compound & space group & functional & width of the photon-energy range with hyperbolic dispersion [eV] & mean imaginary part of the interband dielectric function from 800 to 2500 nm \\
\hline
Sc$_{5}$Ir$_{4}$Sn & P4/mmm, no. 123 & r2SCAN & 0.00 & 46 \\